Within r²SCAN, the (010) surface of ZnBe2S3 [Cmc21] is found to have a surface energy of 0.58 J/m2.
rhombohedral In2 Te4 Y1 [R$\bar{3}$m] was studied in r²SCAN+rVV10, where its volume equals 35.8 Å³/atom.
hexagonal B5 N3 O3 [P$\bar{6}$2m] was studied in r²SCAN, where its density equals 2.27 g/cm³, its energy above competing phases equals 17 meV/atom and its cohesive energy equals 6.79 eV/atom.
a (0001)-oriented rhombohedral Li1 Nb1 S1 Se1 surface [R3m] was studied in r²SCAN+rVV10 (remark: may be polar), where its surface energy equals 0.79 J/m2.